Simulation summary

We ran r²SCAN on C_i^{×} in In2La6NO [Fm-3m] (relative to the pure elements, supercell of 40 atoms) and found that its defect formation enthalpy ΔHf is 0.86 eV.
We ran r²SCAN+rVV10 on Sc_Pt^{×} in AgPdPt2Sc4 [R-3m] (relative to the pure elements, supercell of 32 atoms) and found that its defect formation enthalpy ΔHf is 3.53 eV.
When Mo_W^{×} (next to 5 S and 1 Te) in MoWS3Te [Pm] (relative to the pure elements, supercell of 24 atoms) is calculated with PET-OMat-S (machine-learned potential) (remark: doubtful: it includes the strain energy of another functional's geometry), the defect formation enthalpy ΔHf is -0.29 eV.
When a neutral Cu-on-In antisite (10-fold site) in CaCu4In8 [C2/m] (26-atom cell, from the pure elements) is calculated with LDA (remark: doubtful: it includes the strain energy of another functional's geometry), the defect formation enthalpy ΔHf is -0.11 eV.
When Pd_Ti^{×} (site 2 of 4) in Ni3PdTi8 [P4/mmm] (relative to the pure elements, supercell of 48 atoms) is calculated with SevenNet-l3i5 (machine-learned potential), the defect formation enthalpy ΔHf is -1.08 eV.
When a neutral Ta interstitial in TaW3S4Se4 [Imm2] (24-atom cell, from the pure elements) is calculated with r²SCAN+D3(BJ) (remark: doubtful: the cells may differ in a second way, such as a distortion that only some of them made, so their differences needn't come from the stated change), the defect formation enthalpy ΔHf is 1.02 eV.
We ran AM05 on Nb_i^{×} in Nb2F5 [Im-3m] (supercell size: 42 atoms, chemical potential limit: Nb-rich) (remark: doubtful: it includes the strain energy of another functional's geometry) and found that its defect formation enthalpy ΔHf is 2.38 eV.
We ran HSE06 on Zn_Te^{×} in Zn2La5Te [I4/mcm] (relative to the pure elements, supercell of 32 atoms) (remark: doubtful: it includes the strain energy of another functional's geometry) and found that its defect formation enthalpy ΔHf is 2.92 eV.